Calculated properties

A C atom (in C4H10AlO; bonded to 3 H and Al) of the adsorbed product of the step O-H* + AlMe2(OiPr) → O-AlMe(OiPr)* + CH4 on chlorinated α-Al2O3(0001), with 5.1 terminal Cl and 5.1 bridging OH per nm² (surface concentration Γ = 0.73 nm⁻²) was studied in HSE06 ΔSCF on r2SCAN+rVV10 geometries (remark: its lab check passed, but had no case like this; the product may have lower forms), where its C 1s core-level binding energy (CLBE, from the surface's pre-adsorption vacuum level, aligned to one measured peak) equals 289.65 eV.
A C atom (bonded to 2 F and C, and to O of the surface) of intact adsorbed hexafluorobutadiene on bare MgO(100) (coverage 0.71 per nm²) was studied in r2SCAN ΔSCF on r2SCAN+rVV10 geometries (remark: its lab check passed, but had no case like this; at best metastable, as a reacted form is lower; less sure, as electrons probably drifted into a level that the hole pulls down), where its C 1s core-level binding energy (CLBE, from the surface's pre-adsorption vacuum level, aligned to one measured peak) equals 295.27 eV.
A C atom (bonded to N and 3 C; C-N 1.51 Å, C-C 1.52 to 1.53 Å) of intact adsorbed SiH2(NHtBu)2 on bare (0001) β-Si3N4 (surface concentration Γ = 0.67 nm⁻²) was studied in r2SCAN ΔSCF on r2SCAN+rVV10 geometries (remark: its lab check passed, but had no case like this; the surface is metastable, as it has a lower form; partly dissociated, with a bond stretched by over 18%; at best metastable, as a reacted form is lower), where its C 1s core-level binding energy (CLBE, from the surface's pre-adsorption vacuum level, aligned to one measured peak) equals 291.63 eV.
Within r2SCAN ΔSCF on r2SCAN+rVV10 geometries, a C atom (in C12H31MoN4, which has no bond to the surface; bonded to 3 H and N; C-N 1.48 Å; one of 3 alike) of reacted Mo(NtBu)2(NMe2)2 (turned into C12H31MoN4 (with H from the slab, with no bond to the surface)) on Ru(0001) with 1 ML of H in fcc sites (surface concentration Γ = 0.63 nm⁻²) (remark: its lab check passed, but had no case like this; other products may be lower; a charge-transfer final state, so the main line may lie higher) is found to have a C 1s binding energy (referenced to the Fermi level, calibrated to one measured line) of 286.57 eV.
A C atom (in C9H24HfN3; bonded to 3 H and N; one of 3 alike) of the adsorbed product of the step O-H* + Hf(NEtMe)4 → O-Hf(NEtMe)3* + HNEtMe on hydroxylated h-La2O3(0001) with 10.0 OH nm⁻² (surface concentration Γ = 0.83 nm⁻²) was studied in HSE06 ΔSCF on r2SCAN+rVV10 geometries (remark: its lab check passed, but had no case like this; one of several forms of this termination; the surface is metastable, as it has a lower form; the product may have lower forms; a little less sure, as it converged slowly), where its C 1s core-level binding energy (CLBE, from the surface's pre-adsorption vacuum level, aligned to one measured peak) equals 289.38 eV.
A C atom (in COS; bonded to O and S, and to O of the surface) of reacted COS (turned into CHO2S (with OH from the slab, on Hf)) on HfO2(-111) (monoclinic, hydroxylated, 2.3 terminal OH nm⁻² + 2.3 bridging OH nm⁻²) (surface concentration Γ = 0.76 nm⁻²) was studied in r2SCAN ΔSCF on r2SCAN+rVV10 geometries (remark: its lab check passed, but had no case like this; other products may be lower; less sure, as electrons probably drifted into a level that the hole pulls down), where its C 1s core-level binding energy (CLBE, from the surface's pre-adsorption vacuum level, aligned to one measured peak) equals 294.20 eV.
A C atom (bonded to 3 H and Si; one of 3 alike) of intact adsorbed SiMe3(OMe) on OH-terminated m-ZrO2(-111) (4.5 bridging OH nm⁻²) (surface concentration Γ = 0.75 nm⁻²) was studied in r2SCAN ΔSCF on r2SCAN+rVV10 geometries (remark: its lab check passed, but had no case like this; a bond of the surface opens), where its C 1s core-level binding energy (CLBE, from the surface's pre-adsorption vacuum level, aligned to one measured peak) equals 289.55 eV.
Within HSE06 ΔSCF on r2SCAN+rVV10 geometries, a C atom (bonded to H and 2 C) of intact adsorbed acetylacetone (enol) on fluorinated ZnO(10-10) surface of wurtzite, 11.9 F per nm² (surface concentration Γ = 0.75 nm⁻²) (remark: its lab check passed, but had no case like this; the surface is metastable, as it has a lower form; at best metastable, as a reacted form is lower; a bond of the surface opens) is found to have a C 1s core-level binding energy (CLBE, from the surface's pre-adsorption vacuum level, aligned to one measured peak) of 291.38 eV.
Within r2SCAN ΔSCF on r2SCAN+rVV10 geometries, a C atom (in C2H7NSSb; bonded to 3 H and N; one of 2 alike) of the adsorbed product of the step O-Sb(NMe2)2* + H2S → O-Sb(NMe2)(SH)* + HNMe2 (earlier: Sb(NMe2)3 binds at O-H and loses NMe2 as HNMe2) on α-cristobalite SiO2(101) surface with 4.9 single silanol groups per nm² (surface concentration Γ = 0.61 nm⁻²) (remark: its lab check passed, but had no case like this; the product may have lower forms; less sure, as electrons probably drifted into a level that the hole pulls down) is found to have a C 1s core-level binding energy (CLBE, from the surface's pre-adsorption vacuum level, aligned to one measured peak) of 291.43 eV.
A C atom (bonded to H and 2 C; one of 2 alike) of intact adsorbed MgCp2 on clean Ge(100)-p(2×2) with buckled dimers (surface concentration Γ = 0.78 nm⁻²) was studied in r2SCAN ΔSCF on r2SCAN+rVV10 geometries (remark: its lab check passed, but had no case like this; partly dissociated, with a bond stretched by over 18%; less sure, as electrons probably drifted into a level that the hole pulls down), where its C 1s core-level binding energy (CLBE, from the surface's pre-adsorption vacuum level, aligned to one measured peak) equals 288.90 eV.
Within HSE06 ΔSCF on r2SCAN+rVV10 geometries, a C atom (in C2H5Zn; bonded to 3 H and C) of reacted ZnEt2 (split into C2H5Zn (on C and Si) and C2H5 (on Si)) on clean (11-20) surface of the 4H polytype of SiC (surface concentration Γ = 0.93 nm⁻²) (remark: its lab check passed, but had no case like this; other products may be lower) is found to have a C 1s core-level binding energy (CLBE, from the surface's pre-adsorption vacuum level, aligned to one measured peak) of 290.25 eV and a C 1s chemical shift referenced to the substrate's own C 1s line of 2.35 eV.
Within r2SCAN ΔSCF on r2SCAN+rVV10 geometries, a C atom (in C6H18N3Ti; bonded to 3 H and N; 2.9 Å above the adsorbate-free surface's top heavy atom) of reacted TiCp(NMe2)3 (split into C6H18N3Ti (on Si and Ti) and C5H5 (on Ti)) on bare C54-TiSi2(001) (coverage 0.64 per nm²) (remark: its lab check passed, but had no case like this; the thin slab distorts; the surface is metastable, as it has a lower form; other products may be lower) is found to have a C 1s binding energy (referenced to the Fermi level, calibrated to one measured line) of 286.05 eV.